Simulation summary

[La(C₄H₄O₆)(H₂O)₇]⁺ = [La(C₄H₃O₆)(H₂O)₆] + H₂O + H⁺ (aqueous), ligand, in any protonation state: L-tartrate | PBE0-D3(BJ)/SMD//B3LYP-D4 with 12 explicit outer waters (remark: the same calculation in ωB97M-V/SMD missed its lab check; the method's mean absolute error on like measurements is 2.2 log units) | pKa at 25 °C 4.8
amorphous 2:3:1 indium-gallium-zinc oxide, Ga atom (bonded to 4 O; 3.16 Å from the defect) at interstitial H (charge +1; as a hydroxyl; nearest metals Ga at 2.5 Å, In at 2.6 Å, Ga at 2.7 Å, In at 2.9 Å and Ga at 2.9 Å) | r2SCAN meta-GGA (remark: such values missed their lab check; a learned potential made the glass) | quadrupole coupling C_Q of ⁷¹Ga 20.0 MHz | field-gradient asymmetry η 0.50
(2×1)-reconstructed Ge(100) with one Cl on every dimer atom after Cl→F exchange of 4.7 per nm², removal of one surface atom as GeF2(g), 1.28 nm² surface cell | RPBE//r²SCAN+rVV10 (remark: not checked against measurements; an upper bound) | removal energy (at the easiest site found, with any ligands taken from the surface) 1.26 eV
CH₂C(a) → CHC(a) + H(a) on Ti₅Si₃(0001)-Si/Ti | rev-vdW-DF2 (remark: not checked against measurements; the program warned about an electronic state; an adsorbed atom has sunk below the surface) | reaction energy (each species adsorbed separately) -1.54 eV